DFT results

r²SCAN run on CrS2 (space group Fd-3m, cubic) finished: permittivity at 633 nm (ε1) = 4.9, permittivity at 633 nm (ε2) = 4.6
r²SCAN run on Pt2CuAu (space group R-3m, rhombohedral) finished: colour CIELAB (L*) = 85, colour CIELAB (a*) = 0.00, colour CIELAB (b*) = 5, colour CIELAB (C*) = 5
r²SCAN run on Ti2Mn2RuIrSi2 (space group P-4m2, tetragonal) finished: mean interband ε2 from 800 to 2500 nm = 5.0
r²SCAN run on LaZnAl3 (space group I4mm, tetragonal) finished: quadrupole coupling size (Zn) = 0.510 MHz, highest NQR line (Zn) = 0.153 MHz
r²SCAN+rVV10 shifted to the HSE06 gap run on C10H8ClN3O4 (space group P21, monoclinic) finished: refractive index at 589 nm (at 37° from c) = 1.67, refractive index at 589 nm (along b) = 1.81, refractive index at 589 nm (at 44° from a) = 2.02
r²SCAN run on Hf4Ir3Cu (space group I4/mmm, tetragonal) finished: shear modulus = 47.2 GPa, Young's modulus = 130 GPa, Poisson ratio = 0.37, density = 16.1 g/cm³, hydrostatic bulk modulus = 166 GPa, universal anisotropy index = 1.2
r²SCAN run on CoPdSb2 (space group P-3m1) (remark: metallic, and in good metals electrons carry most of the heat) finished: bulk over shear modulus = 2.27, longitudinal sound speed = 4.51 km/s, transverse sound speed = 2.38 km/s, mean sound speed = 2.66 km/s, Debye temperature = 299 K, minimum lattice thermal conductivity = 0.74 W/(m K)
r²SCAN+U run on CoAs2O6 (space group P-31m) finished: mean Bader charge (Co) = 1.51 e, mean Bader charge (As) = 2.89 e, mean Bader charge (O) = -1.22 e
r²SCAN run on Sr2CuAuAs2 (space group P-6m2, hexagonal) finished: reflectance (450 nm) = 47 %, reflectance (550 nm) = 49 %, reflectance (633 nm) = 41 %, reflectance (650 nm) = 39 %
r²SCAN run on Sm3Co3Ga (space group Cmcm, orthorhombic) finished: states at the Fermi level = 0.67 per eV per atom
r²SCAN run on CuAlGeSe4 (space group I-4, tetragonal) finished: mean Bader charge (Cu) = 0.43 e, mean Bader charge (Al) = 2.20 e, mean Bader charge (Ge) = 0.99 e, mean Bader charge (Se) = -0.91 e
r²SCAN run on BaPdO3 (space group R-3m, rhombohedral) finished: electrons per atom (filled shells, Ba 5p) = 5.9, band centre from the valence band top (filled shells, Ba 5p) = -11.26 eV, electrons per atom (filled shells, Pd 4d) = 7.9, band centre from the valence band top (filled shells, Pd 4d) = -4.19 eV, electrons per atom (filled shells, O 2p) = 5.0, band centre from the valence band top (filled shells, O 2p) = -2.79 eV
r²SCAN+rVV10 run on C16H4N4Cl4 (space group P-1, triclinic) finished: hole mass (at 24° from [011]) = 0.56 m_e, hole mass (at 4° from [01−1]) = 4.4 m_e
r²SCAN run on Au2InSbSe4 (space group P1) finished: r2SCAN gap without the coupling = 0.95 eV
r²SCAN run on Tb10Mn13C18 (space group I-43m, cubic) finished: states at the Fermi level per eV per atom of its element (Tb 5d) = 0.071, states at the Fermi level per eV per atom of its element (Mn 3d) = 0.18, states at the Fermi level per eV per atom of its element (C 2p) = 0.042
r²SCAN run on Dy3NS3 (space group Pnma, orthorhombic) finished: shear modulus = 38.3 GPa, Young's modulus = 98.1 GPa, Poisson ratio = 0.28, density = 6.79 g/cm³, hydrostatic bulk modulus = 73.6 GPa, universal anisotropy index = 0.53
r²SCAN run on Y2Ti4O11 (space group C2/c, monoclinic) finished: electron density of states mass = 10 m_e, effective density of conduction states at 300 K = 8.2e+20 per cm³, distance to the next conduction band = 0.00 eV, hole mass = 5.5 m_e, hole density of states mass = 8.6 m_e, effective density of valence states at 300 K = 6.3e+20 per cm³
r²SCAN run on NiRuIrPt (space group P4mm) finished: mean interband ε2 from 800 to 2500 nm = 102
r²SCAN+rVV10 run on SrAgBiTe3 (space group P21/m) finished: elastic constant (C44) = 15.3 GPa, elastic constant (C55) = 14.9 GPa, elastic constant (C66) = 33.5 GPa, elastic constant (C15) = -2.2 GPa, elastic constant (C25) = -0.7 GPa, elastic constant (C35) = -1.1 GPa
r²SCAN run on CaMgGa2 (space group Pnma, orthorhombic) finished: resistivity times mean free path along worst axis = 30.3 ×10⁻¹⁶ Ω m²
r²SCAN run on Li3CeTh2Se6 (space group C2/m) finished: nearest neighbours (Li–Se) = 2.81 Å, nearest neighbours (Th–Se) = 2.95 Å, nearest neighbours (Ce–Se) = 3.00 Å
r²SCAN run on MgPd5Zn6 (space group Immm, orthorhombic) finished: resistivity times mean free path along worst axis = 13.4 ×10⁻¹⁶ Ω m²
r²SCAN run on Mg3MnH7 (space group P63/mmc, hexagonal) finished: bulk over shear modulus = 1.27, longitudinal sound speed = 7.77 km/s, transverse sound speed = 4.81 km/s, mean sound speed = 5.31 km/s, Debye temperature = 769 K, minimum lattice thermal conductivity = 2.3 W/(m K)
r²SCAN+rVV10 run on PaSe2I2 (space group C2/m) finished: volume = 36.1 Å³/atom